Simulation summary

Formula	Symmetry	Case	Method	Density of states N(E) averaged over approximately E$_F$ ± 0.4 eV [states/eV per atom]	Largest on-site spin moment [μB]	E − E(FM start) [meV per Mn atom]
hexagonal Al$_2$GaMn	P6$_3$/mmc	90° spiral magnetic order	DFT (PBEsol)	0.766	1.236	11.39